The (100) surface of Ta2NiGe [#11] (9.6 Å film) was studied in PBEsol, where its work function equals 3.79 eV.
Ca2CdAuZn4 [#6] was studied in PBEsol, where its mass density equals 6.914 g/cm3, its average nearest-neighbor distance equals 2.707 angstrom, its mean bond length at the Au site for 9-fold coordination equals 2.854 angstrom and its mean bond length at the Cd site for 9-fold coordination equals 2.865 angstrom.
The (11-20) surface of Pt2NiCuAl6 [P3m1] (8.3 Å film) was studied in LDA (remark: doubtful: it includes the strain energy of another functional's geometry), where its surface formation energy equals 1.78 J/m2.
The (110) surface of Co4Pt3Pd2Ni [P4/mmm] (5.6 Å film) was studied in HSE06, where its calculated band-gap energy equals 0.00 eV.
MnCoFe6Pt2Ni6 [#8] was studied in HISS (remark: doubtful: it includes the strain energy of another functional's geometry), where its alloy formation enthalpy from the Cm parent compounds MnFe3PtNi3 and CoFe3PtNi3 equals -11.01 meV/atom.
Within r2SCAN+SOC, nitrogen substituting for sulfur (N_{S}) (site 4 of 4) in In3GaS4Te2 [#8] (1 in 12) (remark: doubtful: it includes the strain energy of another functional's geometry) is found to have an energy of substitution of 3.07 eV.
Li12Ta3BiO16 [#160] was studied in LDA (remark: doubtful: it includes the strain energy of another functional's geometry), where its alloy formation enthalpy from the I-43m parent compounds Li3BiO4 and Li3TaO4 equals 3.908 meV/atom.
Within HSEsol, gallium substituting for silicon (Ga_{Si}) (site 1 of 2) in keatite (silicon(IV) oxide) (1 in 12) (remark: doubtful) is found to have a calculated energy gap between occupied and unoccupied states of 0.193 eV.
Within r2SCAN, the (001) surface of Ta2TiO6 [#136] (4.4 Å film) is found to have an average nearest-neighbor distance of 1.903 angstrom, a film thickness measured between the outermost atomic centers of 2.829 angstrom and a shortest interatomic distance d_min of 1.874 angstrom.
Within PBEsol+SOC, a neutral Ge vacancy in CaGeO3 [R-3] (40-atom cell) (remark: doubtful: the moment doesn't fit the electron count, so bands are partly filled on this k-mesh) is found to have a cell spin magnetic moment of 2.675 Bohr magnetons, a largest local spin magnetic moment μ_spin of 0.497 Bohr magnetons and a largest single-atom μ_orb (magnitude) of 0.004 Bohr magnetons.
Within r2SCAN, PtPd5 [#187] is found to have an electronic DOS in a window of about ±0.4 eV centered on the Fermi energy of 1.770 states/eV per atom.
Within PBEsol, the (10-11) surface of Rh3In4 [#166] (11.5 Å film) is found to have a surface formation energy of 1.46 J/m2.
Within r2SCAN, the neutral copper self-interstitial (Cu_{i}) in BaCu2Si [#59] (32-atom cell, from the pure elements) is found to have an E_f of 1.55 eV.
The (10-10) surface of Mg6MnGa2 [#189] (20.8 Å film) was studied in r2SCAN (remark: not the ground state), where its work function equals 3.87 eV.
AlSiTe [C2/m] was studied in rev-vdW-DF2, where its polycrystalline shear modulus in the Voigt-Reuss-Hill approximation equals 22.01 GPa, its E_Hill equals 54.00 GPa and its isotropic Poisson ratio (VRH) equals 0.227.
Within AM05, hafnium substituting for titanium (Hf_{Ti}) (5-fold site) in Ti2Ge [#129] (1 in 16) (remark: doubtful: it includes the strain energy of another functional's geometry) is found to have an energy of substitution of -0.17 eV.